Computed values

DFT-r2SCAN predicts that La2Pt3P [Fmmm] has a real part ε1 of the complex permittivity for 633 nm light of -1.3 and an Im(ε) at 633 nm of 19.
DFT-r2SCAN gives indium [P4₁32] a real part ε1 of the complex permittivity for 633 nm light of -40 and an Im(ε) at 633 nm of 17.
DFT-r2SCAN gives the Ca-Mg compound Ca₇Mg [I4/mmm] a real part ε1 of the complex permittivity for 633 nm light of -9.6 and an Im(ε) at 633 nm of 4.2.
DFT-r2SCAN predicts that the cobalt aluminum germanide Co₂AlGe [P4/mmm] has a real part ε1 of the complex permittivity for 633 nm light of 6.1 and an Im(ε) at 633 nm of 12.
DFT-r2SCAN gives the Ca-Y-Ag compound Ca₂YAg₃ [Cmmm] a real part ε1 of the complex permittivity for 633 nm light of -2.8 and an Im(ε) at 633 nm of 7.3.
DFT-r2SCAN predicts that AsGeHf [P4/nmm] has a real part ε1 of the complex permittivity for 633 nm light of 8.3 and an Im(ε) at 633 nm of 15.
DFT-r2SCAN predicts that Hf3AsP2 [P63/mmc] has a real part ε1 of the complex permittivity for 633 nm light of -7.1 and an Im(ε) at 633 nm of 13.
DFT-r2SCAN predicts that Cu5Au7Sn [Imm2] has a real part ε1 of the complex permittivity for 633 nm light of -13 and an Im(ε) at 633 nm of 14.